MgPt2Si2 (C2/m) by DFT-HSE06 => near-Fermi-level density of states (DOS, window half-width ≈ 0.2 eV) 0.228 states/eV per atom
CuO (P42/mmc), -0.8% [100] uniaxial strain by DFT (LDA) => near-Fermi-level density of states (DOS, window half-width ≈ 0.2 eV) 0.560 states/eV per atom, mean Fermi velocity ⟨vF⟩ 2.968 10⁵ m/s, strain energy per atom 0.367 meV atom⁻¹, uniaxial tensile stress (negative in compression) -1.353 GPa